First-principles data

| Crystal | Symmetry | Case | Theory | Remark | Highest optical phonon frequency at Γ [cm^-1] |
|---|---|---|---|---|---|
| SrZrCo2 | P4/mmm | - | HSE06 | doubtful; without LO-TO splitting | 190 |
| CoNiZnGe | I-4m2 | - | GGA-PBEsol | without LO-TO splitting | 253 |
| K2CuCl | Cmcm | - | PET-MAD-S 1.6 (machine-learned potential) | without LO-TO splitting | 223 |
| stannite Cu2CdSiTe4 | I-42m | ε_biax = +1.5% in the (001) plane | PET-OMAD-S (machine-learned potential) | without LO-TO splitting | 340 |
| Zr3SSe5 | P3m1 | ε_biax = +1% in the (0001) plane | HSE06+D3(BJ) | without LO-TO splitting | 325 |
| YPd2Sn | Fm-3m | - | GGA-PBEsol | without LO-TO splitting | 174 |
| Li4SrAs2 | R-3m | - | GGA-PBEsol | without LO-TO splitting | 426 |
| MoF2Cl2 | P2/c | 4.5 GPa | r2SCAN+rVV10 | without LO-TO splitting | 569 |
| MgZn2Ge3As6 | C2 | - | SevenNet-0 (machine-learned potential) | without LO-TO splitting | 273 |
| MoSi2-type Ti2Pd | I4/mmm | -1.5% uniaxial strain along [100] | HSE06 | without LO-TO splitting | 331 |
| Zn5Sn3Se8 | R-3m | - | GGA-PBEsol | without LO-TO splitting | 177 |
| CdZn5S4Se2 | P3m1 | +1.12% shear strain between [11-20] and [1-100] | r²SCAN | without LO-TO splitting | 335 |
| SrSn4Se5 | Immm | uniaxial ε_[010] = -3%, ε_⊥ = 0 | PET-OMAD-S (machine-learned potential) | without LO-TO splitting | 218 |
| La4SnSe3 | I4/mmm | +1.6% uniaxial strain along [100] | MACE-MPA-0 (machine-learned potential) | without LO-TO splitting | 159 |
| V2MoCr | Fm-3m | uniaxial ε_[110] = +1.5%, ε_⊥ = 0 | HISS | without LO-TO splitting | 332 |
| Ca5VO6 | C2/m | uniaxially strained by -1% along [010] | GGA-PBEsol | not the ground state; without LO-TO splitting | 480 |